DFT results

compound; symmetry; case; theory; calculated EP at the smallest direct gap [eV]
Mg₃WN₄; No. 31; gap: G0W0, wavelength: 589, thickness: 500; r2SCAN; 1.23
Cd4TeSe3; Pmm2; gap: HSE06, wavelength: 589, thickness: 500; r2SCAN; 2.46